Calculated properties

gaseous HfCp2Cl, name: chlorobis(cyclopentadienyl)hafnium | binary-encounter-Bethe (BEB) theory on Hartree-Fock orbitals with an ωB97M-V threshold (remark: not checked against measurements; Hartree-Fock's electronic state may differ from DFT's) | ionization rate constant Kiz for Maxwellian electrons at Te = 2 eV 2e-15 m³/s | ionization rate constant Kiz for Maxwellian electrons at Te = 3 eV 1e-14 m³/s | ionization rate constant Kiz for Maxwellian electrons at Te = 5 eV 5e-14 m³/s | ionization rate constant Kiz for Maxwellian electrons at Te = 10 eV 2.2e-13 m³/s
gaseous InMe3(thf), name: trimethyl(tetrahydrofuran)indium | binary-encounter-Bethe (BEB) theory on Hartree-Fock orbitals with an ωB97M-V threshold (remark: not checked against measurements) | ionization rate constant Kiz for Maxwellian electrons at Te = 2 eV 8e-16 m³/s | ionization rate constant Kiz for Maxwellian electrons at Te = 3 eV 5.4e-15 m³/s | ionization rate constant Kiz for Maxwellian electrons at Te = 5 eV 3.2e-14 m³/s | ionization rate constant Kiz for Maxwellian electrons at Te = 10 eV 1.7e-13 m³/s
gaseous (CF3)2CO, name: hexafluoroacetone | binary-encounter-Bethe (BEB) theory on Hartree-Fock orbitals with an ωB97M-V threshold (remark: not checked against measurements) | ionization rate constant Kiz for Maxwellian electrons at Te = 2 eV 2.5e-17 m³/s | ionization rate constant Kiz for Maxwellian electrons at Te = 3 eV 3.3e-16 m³/s | ionization rate constant Kiz for Maxwellian electrons at Te = 5 eV 3.7e-15 m³/s | ionization rate constant Kiz for Maxwellian electrons at Te = 10 eV 3.4e-14 m³/s
gaseous Mo(NtBu)H2, name: (tert-butylimido)dihydridomolybdenum | binary-encounter-Bethe (BEB) theory on Hartree-Fock orbitals with an ωB97M-V threshold (remark: not checked against measurements; Hartree-Fock's electronic state may differ from DFT's) | ionization rate constant Kiz for Maxwellian electrons at Te = 2 eV 4.9e-16 m³/s | ionization rate constant Kiz for Maxwellian electrons at Te = 3 eV 3.7e-15 m³/s | ionization rate constant Kiz for Maxwellian electrons at Te = 5 eV 2.3e-14 m³/s | ionization rate constant Kiz for Maxwellian electrons at Te = 10 eV 1.2e-13 m³/s